DFT results

DFT-r2SCAN predicts that NbWNi$_2$Ge$_2$ in Pmn2$_1$ has a mean nearest-neighbour (NN) distance of tungsten for a coordination number of 16 of 2.934 Å.